Simulation summary

r²SCAN predicts that the recoil ejection of H from the surface of H-terminated Si(111) (one H per surface Si) after addition of 2.6 HCl per nm² (H bonded to 1 surface Si atom and 0.70 Å lower than the highest atom, initial velocity along the outward normal, 1.15 nm² supercell, T = 0 K) has a hydrogen–silicon bond length to the surface before the kick of 1.49 Å and a Bader effective charge of the struck hydrogen atom before momentum transfer of -0.61 e.